Computed values

When a (0 1 0) slab of KAgSc$_{2}$V$_{4}$O$_{14}$ [Pc] (slab: large) is calculated with the study of adsorption in HSE06+D4 (starting from r2SCAN's structures), the E$_{ads}$(O) from HSE06+D4 is 3.30 eV. We ran the study of adsorption in HSE06+D4 (starting from r2SCAN's structures) on the (0001) surface of SrCa3GeSi [R-3m] (slab: large) and found that its E$_{ads}$(O) from HSE06+D4 is -0.85 eV, its E$_{ads}$(S) from HSE06+D4 is -2.38 eV and its ΔE_O* − ΔE_S* at the HSE06-D4 level is 1.53 eV. We ran the study of adsorption in HSE06+D4 (starting from r2SCAN's structures) on a (1 0 0) slab of chalcopyrite ZnSiSb$_{2}$ and found that its E$_{ads}$(O) from HSE06+D4 is -1.24 eV, its E$_{ads}$(S) from HSE06+D4 is -1.96 eV and its ΔE_O* − ΔE_S* at the HSE06-D4 level is 0.72 eV. We ran the study of adsorption in HSE06+D4 (starting from r2SCAN+rVV10's structures) on the (100) surface of Ba3AlN3 [P21/c] and found that its E$_{ads}$(O) from HSE06+D4 is 0.34 eV, its E$_{ads}$(S) from HSE06+D4 is -2.33 eV and its ΔE_O* − ΔE_S* at the HSE06-D4 level is 2.67 eV. When a (0 0 1) slab of Ba$_{2}$Sr$_{4}$C$_{9}$ [C2/m] is calculated with the study of adsorption in HSE06+D4 (starting from r2SCAN's structures), the E$_{ads}$(O) from HSE06+D4 is 0.11 eV, the E$_{ads}$(S) from HSE06+D4 is -1.82 eV and the ΔE_O* − ΔE_S* at the HSE06-D4 level is 1.92 eV. We ran the study of adsorption in HSE06+D4 (starting from r2SCAN+rVV10's structures) on a (1 0 2) slab of CuCd$_{2}$GaTe$_{4}$ [I$\bar{4}$2m] and found that its E$_{ads}$(O) from HSE06+D4 is 1.58 eV, its E$_{ads}$(S) from HSE06+D4 is 0.40 eV and its ΔE_O* − ΔE_S* at the HSE06-D4 level is 1.18 eV. When a (0001) slab of Li$_{2}$Pt$_{2}$In [R$\bar{3}$m] is calculated with the study of adsorption in HSE06+D4 (starting from r2SCAN+rVV10's structures), the E$_{ads}$(O) from HSE06+D4 is 0.36 eV, the CO adsorption energy (HSE06+D4) is -1.73 eV and the HSE06+D4 adsorption energy difference ΔE_O* − ΔE_CO* is 2.08 eV. When a (0 1 0) slab of ZnIn$_{2}$SiN$_{4}$ [Pna2$_{1}$] is calculated with the study of adsorption in HSE06+D4 (starting from r2SCAN's structures), the E$_{ads}$(O) from HSE06+D4 is 2.00 eV, the E$_{ads}$(S) from HSE06+D4 is -0.67 eV and the ΔE_O* − ΔE_S* at the HSE06-D4 level is 2.67 eV. We ran the study of adsorption in HSE06+D4 (starting from r2SCAN's structures) on a (0 1 0) slab of Sc$_{2}$GaAs [Cmcm] and found that its E$_{ads}$(O) from HSE06+D4 is 0.01 eV. We ran the study of adsorption in HSE06+D4 (starting from r2SCAN's structures) on a (0 0 1) slab of TaAg$_{6}$Al$_{2}$ [I4/mmm] (slab: large) and found that its E$_{ads}$(O) from HSE06+D4 is 1.34 eV. When the (0001) surface of YHfPd6 [R-3m] is calculated with the study of adsorption in HSE06+D4 (starting from r2SCAN's structures), the E$_{ads}$(O) from HSE06+D4 is 0.57 eV. When the (001) surface of AgZn2InSe4 [I-42m] is calculated with the study of adsorption in HSE06+D4 (starting from r2SCAN's structures), the E$_{ads}$(O) from HSE06+D4 is 2.40 eV, the E$_{ads}$(S) from HSE06+D4 is 0.74 eV and the ΔE_O* − ΔE_S* at the HSE06-D4 level is 1.67 eV.